rev-vdW-DF2 predicts that adsorbed SiCl2N(CH3)2 on the Si-terminated (011) facet of PtSi (axes chosen so that b < a < c) (remark: this method missed its lab check) has a formation energy referenced to gas-phase CH4, NH3, SiH4, HCl and H2 of -1.93 eV.
r2SCAN+rVV10//rev-vdW-DF2 predicts that NH2 adsorbed on Ir(111) precovered with 5.8 NH per nm² (1.03 nm² cell) (remark: the same calculation in rev-vdW-DF2 missed its lab check on clean surfaces) has a formation energy relative to NH3(g) and H2(g) of 0.07 eV and an adsorption energy relative to that on the clean surface (positive = destabilized) of 0.67 eV.
optB88-vdW//rev-vdW-DF2 gives N/Ti-terminated TiN(100) with adsorbed TiHF (remark: the same calculation in rev-vdW-DF2 missed its lab check) a formation energy using bulk titanium and the gas-phase HF molecule as references of -1.82 eV.
RPBE//rev-vdW-DF2 gives Al(Me-amd) adsorbed on Al/Sc-terminated Al3Sc(111) (Me-amd: N,N'-dimethylacetamidinate) (remark: the same calculation in rev-vdW-DF2 missed its lab check) a formation energy w.r.t. Al(s) + CH4(g) + NH3(g) + H2(g) of 4.53 eV.
r2SCAN gives N on O's site in amorphous InGaZnO4 (cooled at 3 K/ps) (at an O site originally bonded to Zn at 1.96 Å, Ga at 2.02 Å, In at 2.19 Å, In at 2.26 Å, Fermi level at the conduction band minimum, against ½N2 and ½O2) (remark: a learned potential made the glass; not checked against measurements, and a related check on crystals missed; a single hole may be bound too weakly; one site in one model) a charged-state formation energy (q = 0) of 4.73 eV.
r2SCAN+rVV10//rev-vdW-DF2 gives CHCHCHCHCH on Si-terminated h-MoSi2(10-11) (remark: the same calculation in rev-vdW-DF2 missed its lab check) a formation energy relative to CH4(g) and H2(g) of 5.36 eV.
rev-vdW-DF2 gives Ru(CH2C(CH)CH2)(CO)3 adsorbed on Ru(0001) precovered with 12.6 O per nm² (A = 1.59 nm²) (remark: this method missed its lab check on clean surfaces) a formation energy w.r.t. Ru(s) + CH4(g) + H2O(g) + H2(g) of 10.88 eV.
rev-vdW-DF2 gives CH3NCH adsorbed on Al-terminated Al3Ta(110) (remark: this method missed its lab check) a formation energy E_f with respect to gaseous CH4, NH3 and H2 of 2.07 eV.
RPBE//rev-vdW-DF2 gives Co/Si-terminated CoSi(100) with adsorbed SiHCH3 (remark: the same calculation in rev-vdW-DF2 missed its lab check; some starts fell apart, so it may be short-lived) a formation energy E_f with respect to gaseous CH4, SiH4 and H2 of -0.18 eV.
rev-vdW-DF2 gives CH3CHCHC/W(110) (remark: this method missed its lab check) a formation energy relative to CH4(g) and H2(g) of 2.22 eV.
r2SCAN+rVV10//rev-vdW-DF2 gives cyclo[CH(O)CHCHCHCHCH] adsorbed on Mo(110) (remark: the same calculation in rev-vdW-DF2 missed its lab check) a formation energy E_f with respect to gaseous H2O, CH4 and H2 of 4.50 eV.
HISS gives one Cl atom replacing one O atom in amorphous Ga-Zn oxide (Ga:Zn atomic ratio 1:2) (O site originally coordinated by Ga (1.92 Å) and three Zn (1.96, 1.99, 2.09 Å), E_F at the CBM, referenced to ½Cl2 and ½O2) (remark: a learned potential made the glass; not checked against measurements; one site in one model; includes a lasting rearrangement of the glass) a charged-state formation energy (q = +1) of 1.59 eV and a charged-state formation energy (q = -1) of 2.32 eV.